Simulation summary

When adsorbed NH2 on Rh(111) with preadsorbed PF3 at 3.0 per nm² (1.01 nm² surface supercell) is calculated with rev-vdW-DF2, the shortest bond from adsorbate N to surface Rh is 2.06 Å and the N-H bond length within the adsorbate is 1.03 Å.